* H_i near the a-HfO₂/a-In₂O₃ interface, distance to interface 1 = 3.4 Å, in a-HfO₂, CN(O) = 1 at q = +1, CN(Hf) = 2 at q = -1: HISS (remark: one site in one model; one charge is only metastable; not converged with the cell's size; its depth differs with its charge; the same calculation in HSE06 missed its lab check) thermodynamic transition level ε(+1/-1) relative to the valence band maximum of amorphous In₂O₃ 3.72 eV